bixbyite In2O3, vacancy on the indium sublattice, charge 0, spin 1/2, on the In site with 6 O at a mean 2.19 Å, about C2 symmetry, nucleus: In with 6 O at 2.10 to 2.31 Å, 4.47 Å from the atom with the most spin, mean of 2 alike by hybrid DFT (HSE06) (remark: the isotropic part lacks core polarization) => A_iso(¹¹⁵In) -2.26 MHz, ¹¹⁵In dipolar hyperfine coupling T (A∥ = A_iso + 2T) 0.14 MHz